compound  system  functional  remark  segregation energy from the same sort of site in bulk CuAl2 (negative if bound) (most stable site) [eV]
W substituting for Al at the (112)[1-10] symmetric tilt grain boundary in θ-CuAl2  GB solute coverage = 1.21 atoms nm⁻²  GGA-PBEsol  not checked against measurements; may include another fault beside the boundary; a lower structure may exist  -0.65